First-principles data

Task: estimate the HISS result for the (1 1 0) face of tetragonal Co3CuAl2 intermetallic (P4mm, no. 99) (3.9 Å slab) (remark: doubtful: it includes the strain energy of another functional's geometry).
Answer: E_surf 1.49 J m-2

Q: What does WC give for the (1 0 0) face of tetragonal Rb2RuCl5Br (I4mm, no. 107) (10.6 Å slab) (remark: doubtful: it includes the strain energy of another functional's geometry)?
A: The E_surf is 0.15 J m-2.

Q: What does r²SCAN+D4 give for the (11-20) face of trigonal SrMgCu2Zn2 intermetallic (P-3m1, no. 164) (8.6 Å slab) (remark: doubtful: it includes the strain energy of another functional's geometry)?
A: The E_surf is 1.09 J m-2.

Q: What does DFT-PBEsol give for the (1 0 1) face of tetragonal Hf3RhCu2 intermetallic (P4/mmm, no. 123) (9.2 Å slab)?
A: The E_surf is 2.16 J m-2.

Task: estimate the DFT-r2SCAN result for the (0 1 0) face of monoclinic V2Ti2O7 (vanadium titanium oxide) (C2/m, no. 12) (4.3 Å slab).
Answer: E_surf 1.23 J m-2

Task: estimate the DFT-HSE06 result for the (1 0 0) face of monoclinic Nb5In2 intermetallic (C2/m, no. 12) (9.9 Å slab) (remark: doubtful: it includes the strain energy of another functional's geometry).
Answer: E_surf 2.08 J m-2

Task: estimate the BEEF-vdW result for the (11-20) face of rhombohedral ordered Cd0.75Zn0.25S (R3m, no. 160) (4.0 Å slab) (remark: doubtful: it includes the strain energy of another functional's geometry).
Answer: E_surf 0.33 J m-2

Task: estimate the SevenNet-0 (machine-learned potential) result for the (0 0 1) face of triclinic CrAu8Ag2 intermetallic (P-1, no. 2) (7.6 Å slab) (remark: not the ground state).
Answer: E_surf 0.90 J m-2

Q: What does PET-OMAD-S (machine-learned potential) give for the (11-20) face of hexagonal BaHfAu2Ga2 intermetallic (P-6m2, no. 187) (8.9 Å slab)?
A: The E_surf is 1.13 J m-2.

Task: estimate the mBEEF result for the (0 1 0) face of monoclinic La2AgSi (lanthanum silver silicide) (P21/m, no. 11) (6.6 Å slab) (remark: doubtful: it includes the strain energy of another functional's geometry).
Answer: E_surf 0.81 J m-2

Task: estimate the DFT-HSE06 result for the (1 1 0) face of monoclinic V9Mo2 intermetallic (C2/m, no. 12) (7.9 Å slab) (remark: doubtful: it includes the strain energy of another functional's geometry).
Answer: E_surf 2.90 J m-2

Task: estimate the DFT-PBEsol result for the (0 1 0) face of monoclinic Sr5N2S2 (C2/m, no. 12) (9.7 Å slab).
Answer: E_surf 0.63 J m-2

Task: estimate the MACE-MPA-0 (machine-learned potential) result for the (1 1 0) face of tetragonal Sc4ZrPd5 intermetallic (P4/mmm, no. 123) (6.8 Å slab).
Answer: E_surf 1.12 J m-2

Task: estimate the DFT-r2SCAN result for the (1 1 0) face of orthorhombic ordered TiGe0.5Si1.5 (Pmm2, no. 25) (4.5 Å slab).
Answer: E_surf 1.24 J m-2

Q: What does PET-MAD-S 1.6 (machine-learned potential) give for the (1 0 0) face of tetragonal PtIn5 intermetallic (I4/mcm, no. 140) (10.5 Å slab)?
A: The E_surf is 0.57 J m-2.

Task: estimate the DFT-PBEsol result for the (11-20) face of trigonal Ru3Ir2Ni intermetallic (P3m1, no. 156) (4.0 Å slab).
Answer: E_surf 3.38 J m-2